DFT results

Crystal & Symmetry & Case & Method & Remark & DOS near EF (about ±0.2 eV) [states/eV per atom] \\
\hline
LaYAuZn & P4mm, tetragonal & (110) face, 7.7 Å thick layer & r2SCAN meta-GGA & doubtful & 0.779 \\
W₇Ag & Cmmm, orthorhombic & (010) face, 6.6 Å thick layer & r2SCAN meta-GGA & - & 0.746 \\
Sr4Mg3Ag & P4/mmm & - & HSE06 hybrid DFT & - & 0.713 \\
Pd3S & Cmcm & (100) surface, 7.3 Å film & r2SCAN meta-GGA & - & 0.471 \\